Computed values

According to DFT (r2SCAN), a (001) slab of Ca2 Mn1 O6 Ru1 [P21/c, no. 14] has a surface energy per unit area of 1.30 J/m². According to DFT (r2SCAN), a (10-11) slab of B1 Be5 N1 O5 [P3m1, no. 156] has a surface energy per unit area of 2.09 J/m². According to r2SCAN+rVV10, a (130) slab of Hf1 Se3 Sr1 [Cmcm, no. 63] has a surface energy per unit area of 0.61 J/m². At the DFT (r2SCAN) level, a (121) slab of γ-Ca2SiO4 shows a surface energy per unit area of 1.19 J/m². At the r2SCAN+rVV10 level, the (102) surface of AgMn2InTe4 [I-42m] shows a surface energy per unit area of 0.46 J/m². At the r2SCAN+rVV10 level, the (101) surface of Cu2AuAsS4 [I-42m] shows a surface energy per unit area of 0.36 J/m². At the DFT (r2SCAN) level, a (101) slab of C1 Mn2 [Pnnm, no. 58] shows a surface energy per unit area of 1.86 J/m². According to r2SCAN+rVV10, the (02-21) surface of NaFeSe2 [R3] (remark: perhaps lowered by a distortion) has a surface energy per unit area of 0.50 J/m².